chlorine grain boundary diffusion in fcc copper at the Σ9 (221)[1-10] symmetric tilt GB by PBEsol (remark: the same calculation in r2SCAN missed its lab check) -> energy penalty for substitutional occupancy by Cl relative to its most stable state there 0.00 eV, substitutional chlorine–copper vacancy pair energy relative to the most stable chlorine state there 0.07 eV, ΔE_int for Cl (interstitial or interstitialcy, relative to the most stable Cl state there) 0.66 eV